Simulation summary

TiNiSi$_{2}$, (100)-oriented film, thickness: approx. 8 Å, indexing: ordered cell, substitution: Ta for outermost Ti by DFT (PBEsol) -> average nearest-neighbor distance ⟨d$_{NN}$⟩ 2.384 angstrom, vertical distance between the top and bottom atoms 6.109 angstrom, distance from a substituted site to the nearest host atom in the film 2.478 angstrom
B2 CoFe in Pm-3m, (110) surface, 12.1 Å film by DFT (PBE) -> average nearest-neighbor distance ⟨d$_{NN}$⟩ 2.437 angstrom, vertical distance between the film's topmost and bottommost nuclei 10.14 angstrom, shortest interatomic distance 2.373 angstrom
SnZnSSe in R3m, sheet, 2 layers by rev-vdW-DF2 -> average nearest-neighbor distance ⟨d$_{NN}$⟩ 2.503 angstrom, vertical distance between the top and bottom atoms 12.84 angstrom, average spacing between neighboring layers 7.960 angstrom
BeNi in Pm-3m, (110) surface, 11.0 Å film by DFT (PBEsol) -> average nearest-neighbor distance ⟨d$_{NN}$⟩ 2.216 angstrom, vertical distance between the film's topmost and bottommost nuclei 9.249 angstrom, shortest interatomic distance 2.183 angstrom
Fe3Co in Cmmm, (010) surface, 4.0 Å film by DFT (PBEsol) -> average nearest-neighbor distance ⟨d$_{NN}$⟩ 2.356 angstrom, vertical distance between the film's topmost and bottommost nuclei 1.942 angstrom, shortest interatomic distance 2.291 angstrom
anti-Ruddlesden-Popper Ca$_{4}$P$_{2}$O, (100) face, 4.5 Å slab by DFT (PBEsol) -> average nearest-neighbor distance ⟨d$_{NN}$⟩ 2.519 angstrom, vertical distance between the film's topmost and bottommost nuclei 2.442 angstrom, shortest interatomic distance 2.229 angstrom
D019 MoRh3 in P63/mmc, (0001) surface, 8.7 Å film by DFT (PBE) -> average nearest-neighbor distance ⟨d$_{NN}$⟩ 2.604 angstrom, vertical distance between the film's topmost and bottommost nuclei 6.512 angstrom, shortest interatomic distance 2.598 angstrom
orthorhombic InGaAlAs$_{3}$ in No. 44, (010) face, 4.2 Å slab by DFT (PBE) -> average nearest-neighbor distance ⟨d$_{NN}$⟩ 2.470 angstrom, vertical distance between the film's topmost and bottommost nuclei 3.098 angstrom, shortest interatomic distance 2.422 angstrom
MoO$_{3}$-II in No. 11, isolated sheet, 3 ML by r²SCAN+rVV10 -> average nearest-neighbor distance ⟨d$_{NN}$⟩ 1.755 angstrom, vertical distance between the top and bottom atoms 20.05 angstrom, average spacing between neighboring layers 6.911 angstrom
rhombohedral MgPtO$_{2}$ in No. 166, (11$\bar{2}$0) face, 8.9 Å slab by DFT (PBE) -> average nearest-neighbor distance ⟨d$_{NN}$⟩ 1.957 angstrom, vertical distance between the film's topmost and bottommost nuclei 7.473 angstrom, shortest interatomic distance 1.916 angstrom
LiGaO2 in Pna21, (100) surface, 10.8 Å film by DFT (PBEsol) -> average nearest-neighbor distance ⟨d$_{NN}$⟩ 1.825 angstrom, vertical distance between the film's topmost and bottommost nuclei 9.023 angstrom, shortest interatomic distance 1.762 angstrom
Ga2TeSe in Cm, sheet, 1 layer by PBE+D3(BJ) -> average nearest-neighbor distance ⟨d$_{NN}$⟩ 2.513 angstrom, vertical distance between the top and bottom atoms 3.443 angstrom, lattice parameter along the a axis 3.932 angstrom, lattice constant b 9.892 angstrom